Calculated properties

| Formula | Theory | Remark | Thermochemical threshold at 0 K [eV] |
|---|---|---|---|
| gas-phase DEA reaction ZrCl2Br + e⁻ → ZrCl2 + Br⁻ | PBE0-D3(BJ)//ωB97X-D3(BJ) | not checked against measurements | 1.30 |
| ionizing electron–Ga(NH2) collision yielding NH2⁺ + Ga + 2e in the gas phase | B2GP-PLYP-D3(BJ)//ωB97X-D3(BJ) | not checked against measurements | 14.77 |
| electron-impact cracking of ReO2(OH) gas to ReO(OH)⁺ + O + 2e⁻ | PBE0-D3(BJ)//ωB97X-D3(BJ) | not checked against measurements | 15.13 |
| dissociative electron attachment to gas-phase HfCl2(OH)2 forming OH⁻ and HfCl2(OH) | B2GP-PLYP-D3(BJ)//ωB97X-D3(BJ) | not checked against measurements | 4.03 |